Computed values

HSE06 predicts that Li on Ga's site in beta-Ga2O3 in C2/m (on the 4i site with 4 O neighbours at a mean 1.85 Å) (remark: this charge state isn't settled) has a d$_{min}$(Li–O), q = +3 of 1.81 Å, a Li off-site displacement, q = +3 of 1.53 Å, a d$_{min}$(Li–O), q = +2 of 1.79 Å, a Li off-site displacement, q = +2 of 1.26 Å, a d$_{min}$(Li–O), q = +1 of 1.83 Å and a Li off-site displacement, q = +1 of 0.18 Å.